First-principles data

r2SCAN predicts that Os2Zn2In (I4/mmm) has a total magnetic moment per atom of 0.00 Bohr magnetons per atom.
r2SCAN gives PaIrAl (P-62m) a total magnetic moment per atom of 0.00 Bohr magnetons per atom.